Calculated properties

Task: estimate the PBEsol on r²SCAN geometries result for solute Au atoms in tetragonal MoSi2 in I4/mmm (Δμi ≤ 0 and vacancy E_f ≥ 0 as the only bounds on the rich limits, no limits from other compounds) (remark: the same calculation in r2SCAN missed its lab check; may not be converged with the cell's size; this route is in doubt).
Answer: Q (V_Mo mechanism, equilibrium, Mo-rich, from the most stable site) 11.67 eV, equilibrium Ea for Si-vacancy-assisted diffusion from the ground-state site, Mo-rich 2.57 eV, equilibrium Ea for Mo-vacancy-assisted diffusion from the ground-state site, Si-rich 7.87 eV and Q (V_Si mechanism, equilibrium, Si-rich, from the most stable site) 4.19 eV

Q: What does DFT (r2SCAN) give for solute Cu atoms in orthorhombic MoN in Pnma (Δμi ≤ 0 and vacancy E_f ≥ 0 as the only bounds on the rich limits, no limits from other compounds) (remark: this method missed its lab check; the perfect host can distort, which makes this less sure; this route is in doubt)?
A: The Q (V_Mo mechanism, equilibrium, Mo-rich, from the most stable site) is 3.27 eV and the equilibrium Ea for Mo-vacancy-assisted diffusion from the ground-state site, N-rich is 2.24 eV.

Task: estimate the DFT (r2SCAN) result for solute Co atoms in tetragonal Mo2N in I41/amd (Δμi ≤ 0 and vacancy E_f ≥ 0 as the only bounds on the rich limits, no limits from other compounds) (remark: this method missed its lab check; the host's order may not be its lowest; the perfect host can distort, which makes this less sure; may not be converged with the cell's size; this route is in doubt).
Answer: Q (V_Mo mechanism, equilibrium, Mo-rich, from the most stable site) 2.81 eV and equilibrium Ea for Mo-vacancy-assisted diffusion from the ground-state site, N-rich 2.79 eV

Task: estimate the optB86b-vdW on r²SCAN geometries result for solute Co atoms in hexagonal MoC in P-6m2 (Δμi ≤ 0 and vacancy E_f ≥ 0 as the only bounds on the rich limits, no limits from other compounds) (remark: the same calculation in r2SCAN missed its lab check).
Answer: Q (V_Mo mechanism, equilibrium, Mo-rich, from the most stable site) 8.74 eV, equilibrium Ea for C-vacancy-assisted diffusion from the ground-state site, Mo-rich 5.34 eV, equilibrium Ea for Mo-vacancy-assisted diffusion from the ground-state site, C-rich 8.29 eV and Q (V_C mechanism, equilibrium, C-rich, from the most stable site) 6.69 eV

Q: What does RPBE on r²SCAN geometries give for solute Ni atoms in orthorhombic Mo2C in Pbcn (Δμi ≤ 0 and vacancy E_f ≥ 0 as the only bounds on the rich limits, no limits from other compounds) (remark: the same calculation in r2SCAN missed its lab check; this route is in doubt)?
A: The Q (V_Mo mechanism, equilibrium, Mo-rich, from the most stable site) is 4.87 eV and the equilibrium Ea for Mo-vacancy-assisted diffusion from the ground-state site, C-rich is 4.60 eV.